{"formula": "K2Te", "sg": "Fm-3m", "case": "biaxial ε_∥ = +2%, (001) plane", "xc": "LDA", "CBM effective mass [mₑ]": 0.28}
{"formula": "rutile SnO2", "sg": "P42/mnm", "case": "-1% biaxial strain in the (001) plane", "xc": "PBEsol", "CBM effective mass [mₑ]": 0.18, "experiment": "unstrained SnO2 (P42/mnm): electron mass 0.3 m_e (density-of-states)"}
{"formula": "rock-salt CaS", "sg": "Fm-3m", "xc": "PBEsol", "CBM effective mass [mₑ]": 0.40}
{"formula": "α-B", "sg": "R-3m", "case": "-1% biaxial strain in the (0001) plane", "xc": "PBEsol", "remark": "doubtful", "CBM effective mass [mₑ]": 1.02, "experiment": "unstrained B (β-rhombohedral, R-3m): electron mass 4.5 m_e"}